rev-vdW-DF2 gives the reaction Zr(CH3O)(MeCp)2(CH3)* → Zr(MeCp)2(CH3)* + CH3O* on Al-terminated D023-ZrAl3(110) (remark: the barrier may be too low, as DFT didn't follow the whole path) a Zr-O bond length in the transition state (breaking bond) of 3.30 Å, a rigid-slab imaginary frequency at the first-order saddle point, given as a positive number of 48 cm^-1, a q_ads(TS), net Bader charge of -1.07 e and a ZPVE correction to the forward barrier height of -0.03 eV.